formula  system  functional  remark  change in adsorption energy from the clean surface (positive if weaker) [eV]
(CH3)2NNH2* on Ru(0001) with C5H5 preadsorbed at 1.9 nm⁻²  A = 1.59 nm²  r²SCAN+rVV10//rev-vdW-DF2  the same calculation in rev-vdW-DF2 missed its lab check on clean surfaces; the clean surface's cell may differ in width  0.54